compound & case & method & shortest bond length Sn-N [Å] & longest bond length Sn-N [Å] & bond length Sn-O (to the surface) [Å] & height above the adsorbate-free surface's top heavy atom [Å] \\
\hline
clean MgO(100) surface & Sn atom (bonded to 4 N, and to O of the surface) of intact adsorbed Sn(NMe2)4, adsorbed at a surface density of 0.71 × 10¹⁴ per cm² & r2SCAN+rVV10 & 2.10 & 2.15 & 2.25 & 2.6 \\